Computed values

- cubic Cu (copper) (Fm-3m, cubic), kink in the A step (close-packed, with a square microfacet) on the (111) surface, unreconstructed, from the vicinal (15 13 23) surface with kinks 11.4 Å apart and terraces 8.3 Å wide: PBEsol (remark: the same calculation in r2SCAN+rVV10 missed its lab check; not converged with the slab's thickness or the k-mesh) mean distance between thermal kinks (estimated at 25 °C for independent kinks) 52 nm, mean distance between thermal kinks (estimated at 200 °C for independent kinks) 5.8 nm